ordered SiTe1.5S0.5 (space group No. 8) by r²SCAN+D3(BJ) (remark: doubtful: the cell and its end members may not have kept one structure) => excess enthalpy over a mechanical mixture of Ibam SiS2 and Ibam SiTe2 25.88 meV atom⁻¹